Calculated properties

- Ni2Ga2Sn (P-3m1), -3% biaxial strain in the (0001) plane: DFT (PBEsol) volume 14.6 Å³/atom
- InTe-II, +3% shear, axes [001] and [110]: SevenNet-l3i5 (machine-learned potential) (remark: without LO-TO splitting) top zone-centre optical mode 89 cm-1
- In4PAsSb2 (I-42m, No. 121): MACE-MPA-0 (machine-learned potential) K_0 47 GPa
- AlZnNO (Pmc2_1, No. 26): DFT (r2SCAN) lowest zone-centre optic mode frequency (negative when imaginary) 106.1 cm-1, ε_∞ (isotropic average) 4.170, orientationally averaged refractive index in the long-wavelength limit 2.042